DFT results

Task: estimate the DFT-HSE06 result for interstitial H near the interface of SiO2 on Si(110) (0.0 Å into the Si from interface 2, bonded to 1 O at charge +1, bonded to 1 Si at charge -1) (remark: one site in one model; its depth differs with its charge; this method missed its lab check).
Answer: ε(+1/-1) − E_VBM, Si 0.85 eV, (+1/-1) charge transition level below the CBM of Si 0.27 eV, (+1/-1) charge transition level above the a-SiO2 VBM 4.45 eV and (+1/-1) charge transition level below the CBM of amorphous SiO2 3.02 eV